With r²SCAN, we obtain for Li2In5 (space group C2/m) a calculated bandgap of 0.0 eV. With r²SCAN, we obtain for Cd3Se2S (space group Cc) a high-frequency dielectric constant of 6.20, a minimum optical phonon frequency at q = 0 of 36 1/cm, a maximum zone-center phonon frequency with LO-TO splitting of 282 1/cm and an average frequency of the IR-active modes of 178 1/cm. With r²SCAN, we obtain for AcMn2O6 (space group P-31m) a bulk elastic modulus of 149 GPa. With Boltzmann equation in r²SCAN+U, we obtain for Cu2NiSiO5 (space group C2/m) a coherence fraction κC/κL at 300 K (r2SCAN+U, BTE) of 5.34 % and an average frequency-normalised phonon broadening at 300 K at the r2SCAN+U level of 2.3 %. Calculations on SrLaMgRuO6 (space group Pc) with r²SCAN yield a density of 6.08 g cm⁻³, an energy relative to competing phases of -21 meV per atom and a cohesive energy of 5.76 eV/atom. With r²SCAN, we obtain for the Zr3GaC(021) surface (space group Cmcm) a surface energy γ of 2.1 J/m². Calculations on the (21-1) surface of CaBiTaO5 (space group P21/c) with r²SCAN yield a VBM depth below vacuum of 6.3 eV. With r²SCAN, we obtain for the Sc4HfN4(0001) surface (space group R-3m) a surface energy γ of 1.6 J/m².